DFT (r2SCAN) predicts that an O atom (bonded to 2 Ga and 1 Zn; 3.41 Å from the defect) at interstitial H (charge +1; as a hydroxyl; nearest metals Ga at 2.3 Å, Ga at 2.6 Å, Ga at 2.7 Å, Ga at 3.1 Å and Ga at 3.3 Å) in a-GaZnO (Ga:Zn = 2:1) (remark: such values missed their lab check; a learned potential made the glass; includes a lasting rearrangement of the glass) has a ¹⁷O quadrupole coupling constant (C_Q) of 5.71 MHz and an asymmetry parameter η of the electric field gradient tensor of 0.75.
DFT (r2SCAN) predicts that an O atom (bonded to 1 In and 2 Ga at 1.83 to 2.13 Å) in amorphous InGaZnO4 (cooled at 3 K/ps) (defect-free, quenched sample 6) (remark: such values missed their lab check; a learned potential made the glass) has a ¹⁷O quadrupole coupling constant (C_Q) of 4.79 MHz and an asymmetry parameter η of the electric field gradient tensor of 0.83.
DFT (r2SCAN) predicts that an O atom (bonded to 3 In and 1 Zn; 3.72 Å from the defect) at interstitial H (charge -1; as a hydroxyl; nearest metals Zn at 2.3 Å, Zn at 2.4 Å, Zn at 2.5 Å, Zn at 2.6 Å and In at 2.8 Å) in amorphous multicomponent oxide with In, Ga and Zn cations in a mole ratio of 2:1:3 (remark: such values missed their lab check; a learned potential made the glass; metals trap two of the electrons, and in HSE06 such forms are almost never as stable as charge +1; includes a lasting rearrangement of the glass) has a ¹⁷O quadrupole coupling constant (C_Q) of -2.67 MHz and an asymmetry parameter η of the electric field gradient tensor of 0.53.
LAK on r2SCAN geometries predicts that an O atom (bonded to 1 In and 2 Ga; 3.88 Å from the defect) at an O vacancy holding two H (charge 0; as two H on metals; the missing O was bonded to 1 In, 1 Ga and 1 Zn; nearest metals Zn at 1.8 Å, Ga at 2.1 Å, In at 2.6 Å, Ga at 3.1 Å and Ga at 3.2 Å) in amorphous multicomponent oxide with In, Ga and Zn cations in a mole ratio of 1:2:1 (remark: such values missed their lab check; a learned potential made the glass) has a ¹⁷O quadrupole coupling constant (C_Q) of 5.14 MHz.
LAK on r2SCAN geometries predicts that an O atom (bonded to 2 Ga and 1 Zn; 1.97 Å from the defect) at an O vacancy (charge +2; the missing O was bonded to 1 Ga and 2 Zn; nearest metals Zn at 2.3 Å, Zn at 2.4 Å, Zn at 2.9 Å, Ga at 3.0 Å and Ga at 3.1 Å) in amorphous multicomponent oxide with In, Ga and Zn cations in a mole ratio of 1:3:6 (remark: such values missed their lab check; a learned potential made the glass; includes a lasting rearrangement of the glass) has a ¹⁷O quadrupole coupling constant (C_Q) of 3.65 MHz.
HSE06 on r2SCAN geometries predicts that an O atom (bonded to 1 Ga and 2 Zn; 3.21 Å from the defect) at interstitial H (charge -1; as H on metal; nearest metals Ga at 1.6 Å, In at 2.2 Å, Zn at 2.6 Å, Zn at 2.7 Å and Ga at 3.6 Å) in amorphous multicomponent oxide with In, Ga and Zn cations in a mole ratio of 1:1:2 (remark: such values missed their lab check; a learned potential made the glass; usually not the lowest form at this charge; includes a lasting rearrangement of the glass) has a ¹⁷O quadrupole coupling constant (C_Q) of 4.76 MHz.
LAK on r2SCAN geometries predicts that an O atom (bonded to 1 In and 3 Zn; 3.46 Å from the defect) at an O vacancy (charge +2; the missing O was bonded to 4 Zn; nearest metals Zn at 1.5 Å, Zn at 1.9 Å, Zn at 2.8 Å, Zn at 2.9 Å and Zn at 3.0 Å) in a-InZnO (In:Zn = 1:3) (remark: such values missed their lab check; a learned potential made the glass; includes a lasting rearrangement of the glass) has a ¹⁷O quadrupole coupling constant (C_Q) of -3.51 MHz.
HSE06 on r2SCAN geometries gives an O atom (bonded to 1 In and 3 Zn; 2.98 Å from the defect) at an O vacancy holding one H (charge -1; as H on metal; the missing O was bonded to 2 In and 1 Zn; nearest metals In at 1.4 Å, In at 2.0 Å, Zn at 3.1 Å, Zn at 3.2 Å and In at 3.7 Å) in amorphous In-Zn oxide (In:Zn = 2:1) (remark: such values missed their lab check; a learned potential made the glass; metals trap two of the electrons, and in HSE06 such forms are almost never as stable as charge +1; includes a lasting rearrangement of the glass) a ¹⁷O quadrupole coupling constant (C_Q) of -3.48 MHz.
HSE06 on r2SCAN geometries predicts that an O atom (bonded to 4 In at 2.16 to 2.24 Å) in amorphous In-Ga-Zn oxide (In:Ga:Zn = 3:2:1) (defect-free, quenched sample 7) (remark: such values missed their lab check; a learned potential made the glass) has a ¹⁷O quadrupole coupling constant (C_Q) of 1.29 MHz.
HSE06 on r2SCAN geometries gives an O atom (bonded to 3 Ga; 3.99 Å from the defect) at an O vacancy holding two H (charge +2; as one H on metal and a hydroxyl; the missing O was bonded to 3 Ga; nearest metals Ga at 1.8 Å, Ga at 1.9 Å, Ga at 2.3 Å, Ga at 3.0 Å and Ga at 3.7 Å) in amorphous-phase Ga₂O₃ (remark: such values missed their lab check; a learned potential made the glass) a ¹⁷O quadrupole coupling constant (C_Q) of 4.41 MHz.
LAK on r2SCAN geometries gives an O atom (bonded to 3 In and 1 Zn; 3.89 Å from the defect) at interstitial H (charge -1; as H on metal; nearest metals In at 1.8 Å, In at 1.9 Å, Zn at 2.9 Å, Zn at 3.0 Å and Zn at 3.2 Å) in a-InZnO (In:Zn = 1:1) (remark: such values missed their lab check; a learned potential made the glass; usually not the lowest form at this charge) a ¹⁷O quadrupole coupling constant (C_Q) of 2.62 MHz.
HSE06 on r2SCAN geometries predicts that an O atom (bonded to 4 Zn at 1.96 to 2.05 Å) (the lower in coupling of 2 such) in amorphous Ga-Zn oxide (Ga:Zn = 1:5) (defect-free, quenched sample 6) (remark: such values missed their lab check; a learned potential made the glass; the sign means little, as η is near 1) has a ¹⁷O quadrupole coupling constant (C_Q) of -2.13 MHz.
HSE06 on r2SCAN geometries gives an O atom (bonded to 2 In, 1 Ga and 1 Zn at 2.04 to 2.33 Å) in amorphous multicomponent oxide with In, Ga and Zn cations in a mole ratio of 1:4:1 (defect-free quenched configuration #7) (remark: such values missed their lab check; a learned potential made the glass) a ¹⁷O quadrupole coupling constant (C_Q) of 3.31 MHz.
HSE06 on r2SCAN geometries predicts that an O atom (bonded to 1 In and 4 Zn; to 4 Zn without the defect; 3.81 Å from the defect) at an O vacancy holding one H (charge -1; as H on metal; the missing O was bonded to 2 In and 2 Zn; nearest metals Zn at 1.8 Å, In at 2.3 Å, In at 2.4 Å, Zn at 2.7 Å and Zn at 3.6 Å) in a-InZnO (In:Zn = 1:5) (remark: such values missed their lab check; a learned potential made the glass; it may ionize in a larger cell; metals trap two of the electrons, and in HSE06 such forms are almost never as stable as charge +1) has a ¹⁷O quadrupole coupling constant (C_Q) of 2.92 MHz.
HSE06 on r2SCAN geometries gives an O atom (bonded to 1 In, 1 Ga and 2 Zn; 2.99 Å from the defect) at an O vacancy with one H 3.6 Å away (charge -1; as H on metal; the missing O was bonded to 2 In and 1 Zn; the metals nearest to the vacant site are In at 1.6 Å, In at 2.1 Å, In at 2.2 Å, Zn at 2.6 Å and Zn at 3.1 Å) in amorphous multicomponent oxide with In, Ga and Zn cations in a mole ratio of 3:1:1 (remark: such values missed their lab check; a learned potential made the glass; it may ionize in a larger cell; metals trap two of the electrons, and in HSE06 such forms are almost never as stable as charge +1) a ¹⁷O quadrupole coupling constant (C_Q) of 1.69 MHz.
LAK on r2SCAN geometries gives an O atom (bonded to 3 In and 1 Ga; 2.60 Å from the defect) at an O vacancy holding one H (charge -1; as H on metal; the missing O was bonded to 1 In and 2 Ga; nearest metals Ga at 1.8 Å, In at 2.1 Å, Ga at 2.4 Å, In at 3.0 Å and Ga at 3.6 Å) in amorphous In-Ga oxide (In:Ga = 1:2) (remark: such values missed their lab check; a learned potential made the glass; it may ionize in a larger cell; metals trap two of the electrons, and in HSE06 such forms are almost never as stable as charge +1) a ¹⁷O quadrupole coupling constant (C_Q) of 2.76 MHz.
DFT (r2SCAN) predicts that an O atom (bonded to 3 Ga; 2.84 Å from the defect) at an O vacancy (charge +2; the missing O was bonded to 3 Ga and 1 Zn; nearest metals Zn at 2.3 Å, Ga at 2.4 Å, Ga at 2.5 Å, Ga at 2.6 Å and Ga at 3.2 Å) in a-GaZnO (Ga:Zn = 5:1) (remark: such values missed their lab check; a learned potential made the glass; includes a lasting rearrangement of the glass) has a ¹⁷O quadrupole coupling constant (C_Q) of 5.42 MHz and an asymmetry parameter η of the electric field gradient tensor of 0.45.
LAK on r2SCAN geometries gives an O atom (bonded to 3 In and 1 Zn; 3.03 Å from the defect) at an O vacancy holding one H (charge +1; as H on metal; the missing O was bonded to 3 In; nearest metals In at 1.9 Å, In at 2.0 Å, In at 2.1 Å, In at 3.6 Å and In at 3.7 Å) in amorphous In-Zn oxide (In:Zn = 5:1) (remark: such values missed their lab check; a learned potential made the glass) a ¹⁷O quadrupole coupling constant (C_Q) of 1.30 MHz.
DFT (r2SCAN) gives an O atom (bonded to 1 In and 2 Ga; 3.29 Å from the defect) at an O vacancy holding one H (charge +1; as H on metal; the missing O was bonded to 1 In and 2 Ga; nearest metals Ga at 1.7 Å, Ga at 1.8 Å, In at 2.6 Å, Ga at 3.3 Å and In at 3.7 Å) in a-InGaO (In:Ga = 1:5) (remark: such values missed their lab check; a learned potential made the glass) a ¹⁷O quadrupole coupling constant (C_Q) of 6.15 MHz and an asymmetry parameter η of the electric field gradient tensor of 0.41.
HSE06 on r2SCAN geometries predicts that an O atom (neighbours Zn at 1.93 Å (which has 4 O), Zn at 2.00 Å (3 O), In at 2.15 Å (5 O), Zn at 2.45 Å (6 O); 2.92 Å from the defect) at interstitial H (charge -1; as H on metal; nearest metals Zn at 1.6 Å, Zn at 1.8 Å, Zn at 2.5 Å, In at 2.9 Å and Zn at 3.3 Å) in amorphous In-Zn oxide (In:Zn = 1:2) (remark: such values missed their lab check; a learned potential made the glass; usually not the lowest form at this charge) has a ¹⁷O quadrupole coupling constant (C_Q) of 2.76 MHz and an asymmetry parameter η of the electric field gradient tensor of 0.28.
DFT (r2SCAN) predicts that an O atom (bonded to 1 In and 2 Ga; 3.45 Å from the defect) at an O vacancy holding one H (charge -1; as H on metal; the missing O was bonded to 3 In and 1 Ga; nearest metals Ga at 1.7 Å, In at 2.0 Å, In at 2.4 Å, In at 2.7 Å and In at 2.9 Å) in a-InGaO (In:Ga = 1:1) (remark: such values missed their lab check; a learned potential made the glass; the structure isn't a minimum in HSE06; it may ionize in a larger cell; metals trap two of the electrons, and in HSE06 such forms are almost never as stable as charge +1; the sign means little, as η is near 1) has a ¹⁷O quadrupole coupling constant (C_Q) of 4.77 MHz and an asymmetry parameter η of the electric field gradient tensor of 0.93.
DFT (r2SCAN) predicts that an O atom (bonded to 3 In and 1 Ga; 3.71 Å from the defect) at interstitial H (charge -1; as a hydroxyl; nearest metals In at 2.8 Å, In at 2.8 Å, In at 3.0 Å, In at 3.0 Å and In at 3.2 Å) in a-InGaO (In:Ga = 2:1) (remark: such values missed their lab check; a learned potential made the glass; metals trap two of the electrons, and in HSE06 such forms are almost never as stable as charge +1; includes a lasting rearrangement of the glass) has a ¹⁷O quadrupole coupling constant (C_Q) of 1.35 MHz and an asymmetry parameter η of the electric field gradient tensor of 0.64.
HSE06 on r2SCAN geometries gives an O atom (bonded to 2 In, 1 Ga and 1 Zn at 1.90 to 2.19 Å) in amorphous In-Ga-Zn oxide (In:Ga:Zn = 2:1:2) (defect-free, quenched sample 6) (remark: such values missed their lab check; a learned potential made the glass) a ¹⁷O quadrupole coupling constant (C_Q) of 1.29 MHz.
HSE06 on r2SCAN geometries gives an O atom (bonded to 4 In at 2.09 to 2.31 Å) in amorphous-phase In₂O₃ (defect-free quenched configuration #7) (remark: such values missed their lab check; a learned potential made the glass) a ¹⁷O quadrupole coupling constant (C_Q) of 3.13 MHz.
HSE06 on r2SCAN geometries gives an O atom (bonded to 2 In and 1 Ga; 2.96 Å from the defect) at interstitial H (charge -1; as a hydroxyl; nearest metals Zn at 2.4 Å, In at 2.5 Å, Zn at 2.7 Å, In at 2.8 Å and In at 3.0 Å) in amorphous In-Ga-Zn oxide (In:Ga:Zn = 4:1:1) (remark: such values missed their lab check; a learned potential made the glass; it may ionize in a larger cell; metals trap two of the electrons, and in HSE06 such forms are almost never as stable as charge +1) a ¹⁷O quadrupole coupling constant (C_Q) of 5.13 MHz.
HSE06 on r2SCAN geometries gives an O atom (bonded to 1 In and 2 Ga; 3.26 Å from the defect) at interstitial H (charge -1; as a hydroxyl; nearest metals In at 2.5 Å, In at 2.5 Å, In at 2.6 Å, In at 2.8 Å and In at 3.2 Å) in amorphous In-Ga oxide (In:Ga = 3:1) (remark: such values missed their lab check; a learned potential made the glass; metals trap two of the electrons, and in HSE06 such forms are almost never as stable as charge +1; includes a lasting rearrangement of the glass) a ¹⁷O quadrupole coupling constant (C_Q) of 6.42 MHz.
HSE06 on r2SCAN geometries predicts that an O atom (bonded to 3 Zn; 3.69 Å from the defect) at an O vacancy (charge 0; the missing O was bonded to 2 Ga and 1 Zn; nearest metals Zn at 1.5 Å, Ga at 1.9 Å, Ga at 2.4 Å, Ga at 2.9 Å and Zn at 3.2 Å) in a-GaZnO (Ga:Zn = 1:2) (remark: such values missed their lab check; a learned potential made the glass; includes a lasting rearrangement of the glass) has a ¹⁷O quadrupole coupling constant (C_Q) of 5.13 MHz.
LAK on r2SCAN geometries predicts that an O atom (neighbours Zn at 1.93 Å (which has 4 O), Ga at 1.94 Å (4 O), Ga at 1.96 Å (5 O); 3.5 Å from the defect) at interstitial H (charge -1; as H on metal; nearest metals Ga at 1.5 Å, Zn at 2.1 Å, Ga at 2.7 Å, Zn at 2.9 Å and Ga at 3.1 Å) in a-GaZnO (Ga:Zn = 1:1) (remark: such values missed their lab check; a learned potential made the glass; usually not the lowest form at this charge) has a ¹⁷O quadrupole coupling constant (C_Q) of -3.80 MHz and an asymmetry parameter η of the electric field gradient tensor of 0.68.
HSE06 on r2SCAN geometries predicts that an O atom (bonded to 3 In and 1 Zn at 1.96 to 2.18 Å) in amorphous multicomponent oxide with In, Ga and Zn cations in a mole ratio of 10:1:1 (defect-free quenched configuration #6) (remark: such values missed their lab check; a learned potential made the glass) has a ¹⁷O quadrupole coupling constant (C_Q) of -2.89 MHz.
DFT (r2SCAN) gives an O atom (bonded to 1 In and 2 Ga; 3.29 Å from the defect) at an O vacancy holding one H (charge -1; as H on metal; the missing O was bonded to 2 In and 2 Ga; nearest metals Ga at 1.8 Å, In at 2.4 Å, Ga at 2.5 Å, In at 3.1 Å and In at 3.3 Å) in amorphous multicomponent oxide with In, Ga and Zn cations in a mole ratio of 2:3:1 (remark: such values missed their lab check; a learned potential made the glass; it may ionize in a larger cell; metals trap two of the electrons, and in HSE06 such forms are almost never as stable as charge +1) a ¹⁷O quadrupole coupling constant (C_Q) of 5.53 MHz and an asymmetry parameter η of the electric field gradient tensor of 0.77.